- In2Al3As5 (space group Imm2): r2SCAN lattice constant a 4.129 Å, lattice constant b 20.64 Å, lattice constant c 5.846 Å, density 4.567 g/cm³, mean distance to the nearest neighbour 2.491 Å
- Cu1 Pt4 (space group #87), biaxial ε$_{∥}$ = +0.8%, (001) plane: r2SCAN lattice constant a 6.181 Å, lattice constant c 3.842 Å, density 19.09 g/cm³, mean distance to the nearest neighbour 2.701 Å, shortest distance from Cu to its first shell of neighbours 2.737 Å, longest distance from Cu to its first shell of neighbours 2.744 Å